With r²SCAN, we obtain for Eu5SiO4Cl6 [C2/c] a CB effective mass m_e* at 8° from the a* direction of 0.45 m_0 and an effective electron mass m*_e (⊥ to that direction) of 0.46 m_0.